hydroxylated m-ZrO2(-111), bridging OH coverage 4.5 nm⁻², reaction [C5H13O2Si]* + HfCl4 → Cl* + [C5H13O2Si]HfCl3* at a full inhibitor layer of trimethoxy(propyl)silane (bound by Si(nPr)(OMe)3 + H* → SiC5H13O2* + CH4O; 2.3 per nm²), 1.33 nm² supercell, gas pressure 10 Pa by transition-state theory on rev-vdW-DF2//r2SCAN+rVV10 (remark: not checked against measurements; from a constrained structure, not a true saddle; in the adsorbed product the ligand only bridges to the surface; other bonds change too; the constraint may raise the top; the product can fall back, so it assumes a further step that takes 1 s; with estimated vibrations) → lg(r_net / s⁻¹) per site, competing pathways excluded, T = 150 °C -13.8, lg(r_net / s⁻¹) per site, competing pathways excluded, T = 250 °C -13.7, lg(r_net / s⁻¹) per site, competing pathways excluded, T = 350 °C -13.8
methylated amorphous SiO2 with 2.8 Si-CH3/nm² and 1.4 OH/nm² (model of SiOCH), reaction O-H* + GeCl4 → O-GeCl3* + HCl, 1.45 nm² supercell, gas pressure 10 Pa by transition-state theory on optB88-vdW//r2SCAN+rVV10 (remark: r2SCAN+rVV10 missed its lab check on sticking probabilities; one patch of a glass that a learned potential made; the slab may have a lower form) → kB T² d ln k/dT for the reaction from the adsorbed state at 250 °C 0.98 eV, log10 of the first-order rate constant for reaction of the adsorbed species, in s⁻¹, at 250 °C 1.9, log10 of the backward rate constant (s⁻¹) at 250 °C 3.1, log10 of the reactive sticking probability at 250 °C -9.0
bare Ir(111) surface, ordered monolayer of the thiol C18H38S (R-SH → RS* + ½ H2, R = octadecyl), areal density 3.93 nm⁻², 1-molecule supercell by optB88-vdW on rev-vdW-DF2 geometries (remark: not checked against measurements; a thicker slab probably binds a little more strongly) → ΔE_rxn per molecule (vs uncoated surface + gas, negative if favourable) -3.79 eV
one Rh atom on free-standing monolayer 1H-MoSe2 with two Se vacancies, one in each face and as close as they can be, where it lands by r2SCAN+rVV10 (remark: this method missed its lab check) → magnitude of z relative to the sheet midplane 1.90 angstrom
D022 Al3Nb(112) / 7.3 F atoms per nm² / D022 Al3Nb(112) junction, lower layer first, close-packed directions parallel, aligned electrodes by PBEsol (remark: the same calculation in r2SCAN missed its lab check; an idealized interface; the parted faces rebuild; a lower structure may exist) → lowest work of separation over all cuts 1.50 J/m^2
antipolar orthorhombic (Pbca) ZrO2 with Ce on 12.5% of the cation sites, stress-free, one quasi-random Zr28Ce4O64 cell by LDA → shortest pseudocubic lattice parameter 5.046 angstrom, length of the middle pseudocubic axis 5.085 angstrom, length of the longest pseudocubic cell edge 5.241 angstrom
amorphous In-Ga-Zn oxide (In:Ga:Zn = 10:1:1), O atom (bonded to 3 In; 3.80 Å from the defect) at an O vacancy holding two H (charge 0; as two H on metals; the missing O was bonded to 2 In, 1 Ga and 1 Zn; nearest metals Ga at 2.2 Å, Zn at 2.2 Å, In at 2.2 Å, In at 2.3 Å and In at 3.6 Å) by LAK on r2SCAN geometries (remark: such values missed their lab check; a learned potential made the glass) → ¹⁷O quadrupolar coupling constant C_Q 5.33 MHz
gaseous NbCl4, name: niobium tetrachloride by ωB97M-V//ωB97X-D3(BJ) → E(cation, optimized) − E(cation, neutral geometry) -0.29 eV, negative-ion energy change on relaxing from the neutral's geometry -0.45 eV
bare α-Al2O3(0001), C atom (in C3H8N; bonded to 2 H, N and C) of the adsorbed product of the step Hf(NEtMe)4 → Hf(NEtMe)3* + NEtMe*, coverage 0.73 per nm² by r2SCAN+rVV10 (remark: the product may have lower forms) → smallest bonded C–H distance 1.09 angstrom, maximum C–H bond length 1.11 angstrom, d(C–N) 1.44 angstrom, C–C bond length 1.53 angstrom, height relative to the topmost heavy atom of the surface before adsorption 3.0 angstrom
the aqueous cleavage of the Si-Si bond of Si(OH)3-SiH3 (a cluster model of silicon) by OH⁻, 6 further explicit waters, etchant at 1 mol/L, an alternative to the lowest path found, associative path by PBE0-D3(BJ)/SMD//B3LYP-D4 (remark: this method missed its lab check) → maximum Gibbs energy rise from the reactants or any minimum to a later transition state at 25 °C 60.4 kJ/mol
clean (100) surface of NbN, recoil ejection of N from the surface, outermost N atom with 5 N-Nb bonds to the surface, recoil along the outward surface normal, 0.78 nm² cell, 0 K by r2SCAN (remark: not checked against measurements) → unrelaxed removal energy of neutral N (all atoms fixed) 7.18 eV
reaction cyclo[CH(SiH3)CHCHCHCH]* → cyclo[CH(SiH2)CHCHCHCH]* + H* on Si-terminated hexagonal MoSi2(10-11) by rev-vdW-DF2 (remark: not checked against measurements) → ΔE of reaction with adsorbates at infinite separation -1.04 eV
tetragonal (P42/nmc) HfO2 with La on 6.25% of the cation sites and Nb on 6.25% of the cation sites, stress-free, one quasi-random Hf28La2Nb2O64 cell by r2SCAN+rVV10 (remark: the tetragonal cell is distorted, and is tetragonal only on average) → Z*(La), mean 4.27 e, Z*(Hf), mean 5.28 e, Z*(Nb), mean 5.93 e, Z*(O), mean -2.63 e
bare W(110), Si atom (in C3H9Si; bonded to 3 C, and to 3 W of the surface) of reacted SiHMe3 (split into C3H9Si (on W) and H (on W)), coverage 0.88 per nm² by r2SCAN+rVV10 (remark: other products may be lower) → smallest bonded Si–C distance 1.89 angstrom, maximum Si–C bond length 1.92 angstrom, closest Si–W contact distance to the surface 2.62 angstrom, longest adsorbate–surface Si–W bond 2.77 angstrom, height relative to the topmost heavy atom of the surface before adsorption 2.2 angstrom
cubic indium sesquioxide, lithium dopant on an indium site, substitutional on Wyckoff letter d (multiplicity 24), surrounded by 6 oxygen atoms averaging 2.19 Å away by HSE06 (remark: this charge state isn't settled) → nearest-neighbour Li–O distance, charge state -2 2.11 angstrom, displacement of Li from the lattice site in charge state -2 0.09 angstrom
reaction Mo(acac)* → Mo(CH3C(O)CHC(CH2)O)* + H* on Mo(111), acac: acetylacetonate by rev-vdW-DF2 → C-H separation at the saddle point for the dissociating bond 1.51 angstrom, ν‡ (magnitude of the imaginary frequency, fixed slab) 817 cm⁻¹, net adsorbate charge at the transition state from Bader analysis -1.23 e, zero-point vibrational energy correction to the forward reaction barrier -0.15 eV
Li4La3Ge4 in Immm, crystal structure from r²SCAN, cell edges a, b, c in order of increasing length by r2SCAN + Boltzmann transport with a constant relaxation time (remark: this method missed its lab check on Hall coefficients for a constant mean free path; so anisotropic that a polycrystal's value can lie far from the mean) → initial slope dρ_H/dB of the ordinary Hall resistivity for B ∥ a at 295 K (negative if electron-like) -2.42 ×10⁻¹⁰ m³/C, ordinary Hall effect (OHE) coefficient in a weak b-axis magnetic field at 295 K (negative for electrons) 7.07 ×10⁻¹⁰ m³/C, 295 K low-field ordinary Hall coefficient (B along c, electrons negative, holes positive) 15.8 ×10⁻¹⁰ m³/C, low-field ordinary Hall constant at 295 K, averaged over field directions (positive if hole-like) 6.81 ×10⁻¹⁰ m³/C
pair of neutral Ca and Te atoms in vacuum, lowest of the calculated electronic states by scalar-relativistic r2SCAN → HOMO level at 1.2 Å separation -3.41 eV, HOMO level at 1.3 Å separation -3.33 eV, HOMO level at 1.4 Å separation -2.67 eV, HOMO level at 1.5 Å separation -3.64 eV, HOMO level at 1.6 Å separation -3.70 eV, HOMO level at 1.8 Å separation -3.76 eV
CuAu-type InGaAs2, gallium-site vacancy, alternating In and Ga (001) planes (real alloy largely random), charge state -3 by r2SCAN (remark: such values missed their lab check; one k-point can split like atoms by about 0.3 eV) → mean initial-state As 3d binding energy shift of 4 atoms at 2.2 Å from the defect centre, relative to the pristine crystal -1.15 eV
freestanding (100)-oriented HfO2 thin film 6 cation layers thick, cut from the ferroelectric orthorhombic Pca2_1 phase, c as the polar axis, lateral cell dimensions optimized, areas of the unrelaxed slab, no adsorbates by r2SCAN+rVV10 (remark: not checked against measurements; the film left that phase as it relaxed, and what it became depends on the search; the k-mesh can miss a band edge) → IP (average of both sides) 8.49 eV, EA (average of both surfaces) 3.80 eV, theoretical band gap (counting any surface states) 4.69 eV
Si(110) with a monolayer of H (one on each outermost Si atom), etch step (*Si)(*SiH)2SiCl + HCl(g) → (*SiH)2SiCl2 + *SiH (HCl breaking the Si-Si back bond), 1.25 nm² surface cell by HSE06-D3(BJ)//r2SCAN+rVV10 with a ωB97M-V cluster correction (remark: not checked against measurements) → initial-state adsorption energy Ead (negative for binding) -0.17 eV, E_rxn (product minus isolated reactants) -0.50 eV
the reaction Ru(acac)2(CO)2* → Ru(acac)2(CO)* + CO* on Ru(0001), acac: acetylacetonate by optB88-vdW//rev-vdW-DF2 (remark: the same calculation in rev-vdW-DF2 missed its lab check) → energy barrier for the surface reaction from the adsorbed initial state 0.02 eV, transition-state level on the energy profile, with the gas-phase reactant as zero -2.74 eV
clean Pt(111) surface, reaction Ru(tmm)(CO)3 → Ru(tmm)(CO)2* + CO* (Ru(tmm)(CO)3 = tricarbonyl(trimethylenemethane)ruthenium) at a full inhibitor layer of butanethiol (bound by BuSH → C4H9S* + ½ H2; 5.4 per nm²), 1.67 nm² supercell by rev-vdW-DF2//r2SCAN+rVV10 (remark: not checked against measurements; from a constrained structure, not a true saddle) → transition-state energy relative to the separated reactants 3.59 eV, Ea from the adsorbed state 3.93 eV, increase in TS energy caused by the inhibitor, relative to the uninhibited surface, each at its best site 6.58 eV
Lu2Pd2In in P4/mbm, r2SCAN-relaxed structure by PBEsol + Boltzmann transport with a constant mean free path (remark: the same calculation in r2SCAN missed its lab check) → initial slope dρ_H/dB of the ordinary Hall resistivity for B ∥ a at 295 K (negative if electron-like) -0.311 ×10⁻¹⁰ m³/C, 295 K low-field ordinary Hall coefficient (B along c, electrons negative, holes positive) -1.16 ×10⁻¹⁰ m³/C, low-field ordinary Hall constant at 295 K, averaged over field directions (positive if hole-like) -0.594 ×10⁻¹⁰ m³/C
decomposition of adsorbed COH to adsorbed OH and adsorbed atomic carbon on Al/Sc-terminated Al3Sc(111) by harmonic transition-state theory on r2SCAN+rVV10//rev-vdW-DF2 (remark: the same calculation in rev-vdW-DF2 missed its lab check on barriers; no saddle, as the path falls straight to the products) → log10 k_fwd (s⁻¹) at 200 °C 9.5, log10 k_fwd (s⁻¹) at 300 °C 10.1, log10 k_fwd (s⁻¹) at 400 °C 10.6
Ge(110) with a monolayer of H (one on each outermost Ge atom), etch step (*Ge)(*GeH)2GeF + HCl(g) → (*Ge)(*GeH)GeClF + *GeH2 (HCl breaking the Ge-Ge chain bond), 1.36 nm² surface cell by r2SCAN+rVV10 → Ge-Cl distance at the transition state (a bond that the reaction forms) 2.58 Å, Ge-H distance at the transition state (a bond that the reaction forms) 1.80 Å, scissile Cl–H bond length in the transition structure 1.57 angstrom, TS bond distance of the Ge–Ge bond cleaved in the reaction 2.91 angstrom, lower bound on the imaginary frequency of the transition state 682 cm⁻¹
Si3N4 (amorphous, 4.3 NH2 + 4.3 NH per nm²), C atom (in C9H10O2Ru; bonded to 3 H and C) of reacted RuCpEt(CO)2 (inserted into a surface Si-N bond), adsorbate coverage of 0.86 per nm² by r2SCAN ΔSCF on r2SCAN+rVV10 geometries (remark: not checked against measurements; one small patch, and a learned potential made the glass; the surface is metastable, as it has a lower form; other products may be lower) → core-level C 1s binding-energy shift (relative to C bonded to 3 H and C in gaseous RuCpEt(CO)2) -1.84 eV, initial-state part of the C 1s shift (relative to C bonded to 3 H and C in gaseous RuCpEt(CO)2) -0.93 eV, final-state (screening) part of the C 1s shift (relative to C bonded to 3 H and C in gaseous RuCpEt(CO)2) -0.91 eV
polar orthorhombic (Pca21) ZrO2 with Pb on 3.12% of the cation sites and compensating vacancies on 1.56% of the O sites, 0 GPa, one Zr31PbO63 quasirandom supercell, spatially uniform +P to −P switching, tetragonal pathway by r2SCAN (remark: not checked against measurements) → polarization reversal barrier 44.0 meV per formula unit, energy offset of the reversed-polarization state from the starting state, without dopant migration 37.0 meV per formula unit, Psp (half the switching charge along c) 45.3 μC cm⁻²
zinc telluride in F-43m, coherent (111) twin boundary, rotation twin by HSE06 on r2SCAN geometries (remark: not checked against measurements) → fault energy per unit area 8.6 mJ/m²
F adatom on clean Al(111), 0.91 adsorbates per nm² by r2SCAN+rVV10 (remark: this method missed its lab check) → adsorption energy, defined as E(adsorbate/surface) − E(surface) − E(free adsorbate) -5.12 eV, binding energy relative to ½ F2 (negative = more stable than ½ F2) -4.26 eV
clean Cu(111) surface, reaction RuO4 → RuO3* + O* at a full inhibitor layer of iodoethane (bound by EtI → C2H5* + I*; 2.7 per nm²), less one molecule per cell,, 1.48 nm² supercell by r2SCAN+rVV10 → QTAIM charge of the reacting Ru atom at the transition state 1.45 e, QTAIM charge of the reacting O atom at the transition state -1.02 e
SrTiO3 in the amorphous state, reaction Ti-O + H2O → Ti-OH + H-O of one molecule with one Ti-O bond, for one 1.8 Å Ti–O bond chosen for a low-energy transition state, attacked Ti bonded to 5 O, leaving O bonded to 1 Ti and 3 Sr at 100°, 100° and 106° to that bond by r2SCAN+rVV10 (remark: a learned potential made the glass) → theoretical band gap Eg at Γ of the pristine host (no molecule present) 3.64 eV, theoretical cell bandgap at the Γ point with the molecule adjacent, prior to reaction 3.62 eV